DFT results

antipolar orthorhombic Pbca HfO$_{2}$ with a calcium cation fraction of 3.12% and a compensating oxygen-vacancy concentration of 1.56% of O sites, ε$_{xx}$ = ε$_{yy}$ = +1% referred to the polar phase's (111) plane, this phase's own lowest-energy orientation, one SQS realization, Hf$_{31}$CaO$_{63}$ by r²SCAN+rVV10 -> effective coordination number of Ca 6.1, mean bond length of Ca 2.317 Å, effective coordination number of Hf 6.7, mean bond length of Hf 2.138 Å, effective coordination number of O 3.4, mean bond length of O 2.139 Å
tetragonal P42/nmc Hf$_{0.5}$Zr$_{0.5}$O$_{2}$ with Ca substituting 3.12% of the cation sites and charge-compensating vacancies on 1.56% of the O sites, ε$_{xx}$ = ε$_{yy}$ = +2% referred to the polar phase's (111) plane, this phase's own lowest-energy orientation, one SQS realization, Zr$_{16}$Hf$_{15}$CaO$_{63}$ by r²SCAN+rVV10 (remark: the tetragonal cell is distorted, and is tetragonal only on average) -> effective coordination number of Ca 6.6, mean bond length of Ca 2.329 Å, effective coordination number of Hf 6.4, mean bond length of Hf 2.125 Å, effective coordination number of Zr 6.4, mean bond length of Zr 2.147 Å
polar orthorhombic ZrO$_{2}$ (space group 29) with cation-site Ca at 3.12% and compensating O vacancies on 1.56% of the O sublattice, ε$_{xx}$ = ε$_{yy}$ = -1% referred to the polar phase's (001) plane, this phase's own lowest-energy orientation, one SQS realization, Zr$_{31}$CaO$_{63}$ by r²SCAN+rVV10 -> effective coordination number of Ca 5.9, mean bond length of Ca 2.289 Å, effective coordination number of Zr 6.7, mean bond length of Zr 2.136 Å, effective coordination number of O 3.4, mean bond length of O 2.137 Å
monoclinic (P21/c) ZrO2 with Ca on 3.12% of the cation sites and Mo on 3.12% of the cation sites, stress-free, one quasi-random Zr30CaMoO64 cell by r²SCAN+rVV10 -> effective coordination number of Ca 6.8, mean bond length of Ca 2.291 Å, effective coordination number of Zr 6.7, mean bond length of Zr 2.140 Å, effective coordination number of Mo 5.9, mean bond length of Mo 1.958 Å
polar orthorhombic Hf$_{0.5}$Zr$_{0.5}$O$_{2}$ (space group 29) with cation-site Ca at 6.25% and compensating O vacancies on 3.12% of the O sublattice, (001) film, +2% biaxial strain, one Hf$_{15}$Zr$_{15}$Ca$_{2}$O$_{62}$ SQS by r²SCAN+rVV10 -> effective coordination number of Ca 5.9, mean bond length of Ca 2.328 Å, effective coordination number of Hf 6.5, mean bond length of Hf 2.137 Å, effective coordination number of Zr 6.3, mean bond length of Zr 2.148 Å
Ca-substituted anatase TiO$_{2}$ with 1 Ca on the Ti sublattice and 1 vacancy on the O sublattice per 8 f.u., lowest-energy configuration found, relaxed to zero stress, space group Cm by r²SCAN+rVV10 (remark: not checked against measurements; the anatase cell is probably only metastable) -> effective coordination number of Ca 5.2, largest displacement of Ca from its ideal site 0.08 Å, largest displacement of O from its ideal site 0.69 Å